Computed values

[DFT (r2SCAN)] In5GaP3Sb3 (P3m1): formation energy = -0.3 eV/atom
[SevenNet-0 (machine-learned potential)] tetragonal Ga₂ZnW (#119): formation energy = 0.1 eV/atom
[PET-OMat-S (machine-learned potential)] monoclinic AlAg₂Ni₃ (#12) (remark: doubtful): formation energy = 0.0 eV/atom
[AM05] tetragonal In₂Ti₃Ta₃ (#107) (remark: doubtful: it includes the strain energy of another functional's geometry): formation energy = -0.1 eV/atom
[DFT (LDA)] orthorhombic GaIn₄P₃As₂ (#44): formation energy = -0.2 eV/atom
[PET-OMat-S (machine-learned potential)] Ag7Ni2 (I4/mmm), started as Immm: formation energy = 0.1 eV/atom
[LAK] tetragonal CdPb₄S₅ (#79): formation energy = -0.8 eV/atom
[DFT (r2SCAN)] In3GaAl3As7 (R3m): formation energy = -0.5 eV/atom
[DFT-PBEsol] tetragonal TiTaBa₂O₆ (#123): formation energy = -3.1 eV/atom
[PET-OMAD-S (machine-learned potential)] orthorhombic AlGa₂N₃ (#20): formation energy = -0.9 eV/atom
[DFT (LDA)] tetragonal Zn₄AgBa₅ (#123): formation energy = -0.1 eV/atom
[MS-PBEl] Ag2HgGeSeTe3 (Aem2), Cm order with 42% unlike pairs (remark: doubtful: it includes the strain energy of another functional's geometry): formation energy = -0.1 eV/atom